- anatase TiO2(001) hydroxylated to 4.7 terminal OH groups/nm², surface O atom (bonded to H and 2 Ti; 0.8 Å below the adsorbate-free surface's top heavy atom) beside intact adsorbed BuPO3H2, coverage 0.78 per nm²: PBEsol ΔSCF on r2SCAN+rVV10 geometries (remark: its lab check passed, but had no case like this; the real surface's full reconstruction is left out) binding energy Eb of the oxygen 1s level with respect to the vacuum level of the surface without adsorbates (calibrated to one measured line) 536.77 eV, EB(O 1s) − EB(substrate O 1s) 1.09 eV